Simulation summary

Task: estimate the LDA result for Sc₈Pt₆SnGe in Fmm2 (remark: doubtful: it includes the strain energy of another functional's geometry).
Answer: energy of mixing from Sc4Pt3Ge and Sc4Pt3Sn in the Pmm2 structure 4.668 meV/atom